Simulation summary

NiSi [Pmmn], (110) top surface, current in that plane and perpendicular to [1-10], single crystal with fully diffuse surfaces, with the a axis shorter than b
functional: r2SCAN + a Boltzmann size-effect model
remark: not checked against measurements; its bulk resistivity comes from a calculation that missed its lab check
resistivity of a 5 nm wide square wire at 295 K: 19.8 uOhm cm
resistivity of a 10 nm wide square wire at 295 K: 13.6 uOhm cm
resistivity of a 20 nm wide square wire at 295 K: 10.3 uOhm cm

polar orthorhombic (Pca21) ZrO2 with Ti on 6.25% of the cation sites, (001) film at +3% biaxial strain, one quasi-random Zr30Ti2O64 cell, uniform polarization reversal through the tetragonal structure
functional: PBEsol
remark: not checked against measurements; the tetragonal structure is no minimum here, so the path may pass by others
energy of the switched state referenced to the as-built state, dopants staying on the same sites: 3.6 meV per formula unit
c-axis spontaneous polarization, half the polarization change on switching: 37.1 μC/cm²

wurtzite ZnO [P63mc], Mn on Zn's site, net spin 4 μB at charge +1 and 5 μB at charge 0
functional: DD-r2SCAN
(+/0) charge transition level above the VBM: 1.36 eV
(+/0) charge transition level below the CBM: 1.99 eV

O segregant at the Ti-terminated Cu(111)/TiN(111) coincidence interface, 0.66 nm² of interface per solute atom, surface cell ratio 4:3, relative rotation 30°, residual TiN strain -2.4% / -2.4%
functional: RPBE
remark: the same calculation in r2SCAN missed its lab check; an idealized interface, with no sites tried inside the TiN; the conductor would break within itself first
Rice-Wang change in work of separation per solute atom, solute on the TiN fracture surface (negative if embrittling): -2.58 eV

amorphous hydrogenated silicon carbonitride (a-SiCN:H) containing 39 at.% hydrogen (Si₃₆N₂₂C₂₈H₅₄ model), reaction Si-C + HF → Si-F + H-C of one molecule with one Si-C bond, at the transition state for a single 1.92 Å bond selected for its low TS energy, attacked Si coordinated by 2 N and 2 C, leaving C by 1 H and 3 Si at 93°, 102° and 146° to that bond
functional: r2SCAN+rVV10
remark: the glass is a bond-switching model
Bader effective charge of the Si being attacked: 2.89 e
Bader charge of the leaving carbon: -2.00 e
Bader effective charge of the F atom originating from the molecule: -0.78 e
Bader charge q(H) of the transferred atom: 0.50 e

wurtzite GaN co-doped with Li (8.33% of cation sites) and Nb (8.33% of cation sites), zero stress, one Ga₄₀Li₄Nb₄N₄₈ special quasirandom structure (SQS)
functional: LDA
remark: the same calculation in r2SCAN+rVV10 missed its lab check
ε_∞,⊥: 6.45
high-frequency relative permittivity ε_∞ along c: 6.90

β-Si3N4(0001) with 6.0 NH2 and 6.0 NH per nm², C atom (in C2H6Al; bonded to 3 H and Al; one of 2 alike) of the adsorbed product of the step N-H* + AlMe3 → N-AlMe2* + CH4, coverage 0.67 per nm²
functional: r2SCAN+rVV10
remark: the product may have lower forms
minimum C–H bond length: 1.09 Å
longest C–H bond: 1.10 Å
C-Al bond distance: 2.00 Å
z − z(top heavy atom of the adsorbate-free surface): 1.3 Å

Si(SiH₃)₃–Br + HF reaction in water (Si–Br cleavage, cluster model of Si following a halogen etch), 1 further explicit water, etchant at 1 mol/L, associative path
functional: ωB97M-V/C-PCM//B3LYP-D4
remark: this method missed its lab check; the change with temperature is unreliable; rough, as its top isn't a saddle
log₁₀(k_TST/s⁻¹) per bond (80 °C, [etchant] = 1 M): -1.4